{"compound": "trigonal Hf3S2Se2Te2", "space_group": "P3m1", "system": "strained +1.8% in shear between [1-100] and [0001]", "method": "HSE06+D3(BJ)", "electronic density of states near the Fermi level (within about 0.2 eV) [states/eV per atom]": 0.084}